Calculated properties

crystal, symmetry, case, functional, remark, specific surface energy [J m-2], expt.
YZnGe, P63/mmc, (10-14) surface, r2SCAN+rVV10, -, 1.37, -
L21 ZnCo2Ge (110), -, -, r²SCAN, -, 1.49, -
monoclinic Hf5YN6 (10-1), C2/m, -, r²SCAN, -, 1.56, -
tetragonal BiAl2As (110), I-42d, -, r2SCAN+rVV10, -, 0.73, -
Tl2ZnSnS4, I-42m, (110) surface, r2SCAN+rVV10, may be polar, 0.75, -
InGa2AlO6, Cm, (20-1) surface, r²SCAN, -, 1.04, -
hexagonal Co3VNb2 (21-30), P63/mmc, -, r²SCAN, -, 2.91, -
Li8SrAl4, I4/mmm, (210) surface, r²SCAN, -, 0.80, -
monoclinic Ga5As3Te3 (512), Cm, -, r2SCAN+rVV10, -, 0.65, -
orthorhombic Fe4ScSi2 (130), Pnnm, -, r²SCAN, -, 2.15, -
trigonal ZnAgLaAs2 (10-11), P3m1, -, r2SCAN+rVV10, -, 0.66, -
MnCuSb2, P-3m1, (10-10) surface, r²SCAN, -, 0.62, -
hexagonal Al3Ta5C (11-20), P63/mcm, -, r²SCAN, -, 2.49, -
cubic CaF2 (110), -, -, r²SCAN, -, 0.66, CaF2 (Fm-3m): surface energy = 0.45 J/m² (298 K)
tetragonal Bi3In5 (213), I4/mcm, -, r2SCAN+rVV10, -, 0.49, -
rhombohedral NbNaO3 (01-15), R3c, -, r²SCAN, -, 1.03, -
WCo3, P-6m2, (20-21) surface, r²SCAN, -, 2.09, -
orthorhombic Cs2Te3 (201), Cmc21, -, r2SCAN+rVV10, -, 0.30, -
tetragonal Bi2CdBa (105), I4/mmm, -, r2SCAN+rVV10, -, 0.56, -
monoclinic TaFeSr2O6 (001), P21/c, -, r²SCAN, -, 1.26, -
rhombohedral Sc2N (10-14), R-3m, -, PBEsol, -, 1.34, -
tetragonal TaHf4ScGe4 (210), P4/m, -, r²SCAN, -, 1.87, -
half-Heusler NiMgSb (110), F-43m, NSP calculation, r²SCAN, -, 1.10, -
pavonite (Bi3AgS5), -, (11-1) surface, r2SCAN+rVV10, -, 0.50, -